DFT results

With HISS, we obtain for Ti₂Co₅NiAl₄ [No. 139] a calculated band gap of 0.00 eV.
With rev-vdW-DF2, we obtain for Nb₃SnS₅Se₃ [No. 156] (under an applied pressure of 0.5 GPa) a density of states within about 0.4 eV of the Fermi level of 0.508 states/eV per atom.
Calculations on MoTaS4 [P-6m2] (-1% uniaxial strain along [0001]) with r2SCAN+rVV10 yield a volume of 18.7 Å³ per atom.
Calculations on Tl2Al2Se3S [Pm] with DFT-PBEsol (remark: without LO-TO splitting) yield a highest zone-center phonon of 467 cm⁻¹.
Calculations on NiTeMoO₆ [No. 18] with r2SCAN+rVV10 (remark: not the ground state) yield a largest spin moment on one atom of 1.693 μB.
With optB88-vdW, we obtain for Cu₂HgGeS₂Te₂ [No. 42] a density of states within about 0.2 eV of the Fermi level of 0.116 states/eV per atom.
Calculations on β-trilithium tantalate (uniaxial strain ∥ [100]: -3%) with DFT-PBEsol yield an energy relative to the unstrained cell of 2.817 meV/atom and a uniaxial stress, positive in tension of -3.072 GPa.
Calculations on La₃CuZrS₇ [No. 173] ((101̄0)-plane biaxial strain: -2.4%) with HISS yield an electron effective mass of 0.70 electron masses.
With DFT-r2SCAN, we obtain for CaSb₄ [No. 14] a mean distance from the Sb site to its first shell of neighbours of 2.836 Å.
Calculations on trizinc diantimonide (Zn₃Sb₂) [No. 164] with PET-OMAD-S (machine-learned potential) yield an energy relative to the C2/m structure of 18.75 meV/atom.
Calculations on RaPtCl₆ [No. 166] with DFT-r2SCAN yield an elastic constant C33 of 72.13 GPa, an elastic constant C44 of 15.29 GPa, a Poisson's ratio (Hill average) of 0.303, a longitudinal speed of sound in a polycrystal of 2.881 km/s, a transverse speed of sound in a polycrystal of 1.532 km/s and an elastic Debye temperature of 170.5 K.
With DFT-HSE06, we obtain for Ga₂AlB₂As₅ [No. 8] ((010)-plane biaxial strain: -0.5%) a calculated smallest direct gap of 1.225 eV.